When neodymium nickel bromide (Nd7NiBr12) (space group R-3) is calculated with r2SCAN+rVV10 (remark: 4f levels left out), the calculated minimum direct band gap is 0.32 eV.